Simulation summary

Sr3Al2MoO9 (P-3m1) / PBEsol / G_VRH 106.3 GPa / Young's modulus E in the Hill approximation 264.0 GPa / stiffness matrix element C11 328.1 GPa / stiffness matrix element C12 101.1 GPa
SnSO (Imma) / r2SCAN / G_VRH 41.59 GPa / Young's modulus E in the Hill approximation 103.8 GPa / Poisson's ratio (Hill) 0.247 / longitudinal sound speed in the polycrystalline material 4.994 km/s / vt (polycrystal) 2.893 km/s / Debye temperature ΘD from the average sound velocity 361.0 K
Cu4PtAg4 (I4/mmm) / MACE-MPA-0 (machine-learned potential) / G_VRH 33.11 GPa / Young's modulus E in the Hill approximation 90.01 GPa / stiffness matrix element C11 159.0 GPa / stiffness matrix element C12 72.14 GPa / stiffness matrix element C13 95.87 GPa / stiffness matrix element C33 117.4 GPa
Sc2PtRh7In6 (Pm) / PET-OMat-S (machine-learned potential) / G_VRH 53.14 GPa / Young's modulus E in the Hill approximation 142.0 GPa / highest phonon frequency at q = 0 for the cell used in the calculation 235.5 cm^-1 / mixing energy relative to ScRh4In3 and ScPt4In3 in the R-3m structure 8.903 meV/atom / Poisson's ratio (Hill) 0.336 / longitudinal sound speed in the polycrystalline material 4.565 km/s